DFT results

formula & symmetry & system & theory & result \\
\hline
MoPt$_{2}$ & Immm & uniaxially strained by -1% along [010] & DFT-HSE06 & density of states within about 0.2 eV of the Fermi energy 0.481 states/eV per atom; avg. Fermi velocity v$_{F}$ 6.463 10⁵ m/s; strain energy E$_{s}$ 1.314 meV atom⁻¹; uniaxial normal stress (compression negative) -3.036 GPa \\
VGeO$_{4}$ & I$\bar{4}$ & -3% strain along [001], no Poisson relaxation & HISS & maximum spin magnetic moment on a single atom 0.799 μB; strain energy E$_{s}$ 3.210 meV atom⁻¹; uniaxial normal stress (compression negative) -1.821 GPa \\